Computed values

Mo₈Si₁₅P (#99) | r2SCAN | bulk modulus 217 GPa
FeNiP (#129) | r2SCAN | bulk modulus 161 GPa
EuMg₂Au₄ (#139) | r2SCAN | bulk modulus 85 GPa
TiSi₇C₈ (#216) | r²SCAN+rVV10 | bulk modulus 218 GPa